First-principles data

transition-state theory on r²SCAN+rVV10 predicts that a free-standing graphene sheet with a six-atom vacancy (one ring), O substituted at its 6 edge sites and one H2 molecule on top (remark: not checked against measurements; rough, by a factor of ten or more; no tunnelling) has a log10 of the rate of crossing the barrier through the sheet in s⁻¹ (per opening, from the gas at 1 bar, 25 °C) of 6.6, a log10 of the prefactor for crossing the barrier through the sheet in s⁻¹ (per opening, from the gas at 1 bar, 25 °C) of 7.0, a log10 of the rate of crossing the barrier through the sheet in s⁻¹ (per opening, from the gas at 1 bar, 400 °C) of 7.5 and a log10 of the prefactor for crossing the barrier through the sheet in s⁻¹ (per opening, from the gas at 1 bar, 400 °C) of 7.7.
transition-state theory on RPBE-D3(0) on r²SCAN+rVV10 geometries gives one molecule of CO on a suspended single-layer h-BN nanosheet with a V_6 pore (one hexagon removed) whose 6 edge atoms are each decorated with one H (remark: not checked against measurements; rough, by a factor of ten or more; no tunnelling) a log10 of the rate of crossing the barrier through the sheet in s⁻¹ (per opening, from the gas at 1 bar, 25 °C) of -13.9 and a log10 of the rate of crossing the barrier through the sheet in s⁻¹ (per opening, from the gas at 1 bar, 400 °C) of -3.3.